First-principles data

## MgZr2Mo (P4/mmm), +1.5% uniaxial strain along [001]
SOGGA11 results
remark: doubtful: it relaxed to a cell whose proportions differ from the given one's by over 8%
volume: 21.7 Å³/atom